DFT results

Formula & Space group & System & Functional & Remark & Result \\
\hline
Fe2 La1 O6 Ru1 & R3, #146 & - & DFT-LDA & doubtful & electronic DOS in a window of about ±0.2 eV centered on the Fermi energy 0.611 states/eV per atom; spin polarization near the Fermi level -66.28 %; highest spin magnetic moment among all atomic sites 3.365 μB \\
Li1 Se6 Ti3 & P3̄m1, #164 & ε_biax = +2.4% in the (0001) plane, all other strains zero & SCAN & - & electronic DOS in a window of about ±0.2 eV centered on the Fermi energy 0.451 states/eV per atom \\